Q: What does PBEsol+DMFT give for hexagonal TiAu$_{5}$ (#189)?
A: The largest lasting magnetic moment of any d shell in the paramagnetic regime is 0.333 Bohr magnetons, the largest instantaneous d-shell magnetic moment is 1.680 Bohr magnetons and the QP mass enhancement is 1.199.

Task: estimate the PBEsol+DMFT result for Mo3SSe3Te2 (P3m1) (on the lattice of Zr3SSe3Te2).
Answer: largest lasting magnetic moment of any d shell in the paramagnetic regime 1.857 Bohr magnetons and largest instantaneous d-shell magnetic moment 2.461 Bohr magnetons

Q: What does PBEsol+DMFT give for orthorhombic Fe$_{6}$SnPb$_{5}$ (#44)?
A: The largest lasting magnetic moment of any d shell in the paramagnetic regime is 1.997 Bohr magnetons, the largest instantaneous d-shell magnetic moment is 2.424 Bohr magnetons and the QP mass enhancement is 5.333.

Task: estimate the PBEsol+DMFT result for orthorhombic MnNiO$_{2}$ (#65) (at 12 GPa).
Answer: largest lasting magnetic moment of any d shell in the paramagnetic regime 4.767 Bohr magnetons and largest instantaneous d-shell magnetic moment 4.789 Bohr magnetons

Q: What does PBEsol+DMFT give for tetragonal ZrRuZn$_{2}$ (#123)?
A: The largest lasting magnetic moment of any d shell in the paramagnetic regime is 0.106 Bohr magnetons, the largest instantaneous d-shell magnetic moment is 1.447 Bohr magnetons and the QP mass enhancement is 1.073.

Task: estimate the PBEsol+DMFT result for tetragonal Sc$_{2}$CoGa (#123).
Answer: largest lasting magnetic moment of any d shell in the paramagnetic regime 0.421 Bohr magnetons, largest instantaneous d-shell magnetic moment 1.482 Bohr magnetons and QP mass enhancement 1.517

Q: What does PBEsol+DMFT give for tetragonal Fe$_{3}$Si$_{4}$ (#139)?
A: The largest lasting magnetic moment of any d shell in the paramagnetic regime is 0.522 Bohr magnetons, the largest instantaneous d-shell magnetic moment is 1.645 Bohr magnetons and the QP mass enhancement is 2.034.

Q: What does PBEsol+DMFT give for monoclinic In$_{2}$CrN$_{3}$ (#12)?
A: The largest lasting magnetic moment of any d shell in the paramagnetic regime is 3.019 Bohr magnetons and the largest instantaneous d-shell magnetic moment is 3.193 Bohr magnetons.